vdW-DF-cx run on Ru2VGe (Fm-3m) finished: cell volume per atom = 13 Å3/atom